{"compound": "AsSc2Se", "space_group": "No. 123", "method": "r2SCAN", "volume [Å³ per atom]": 20.4}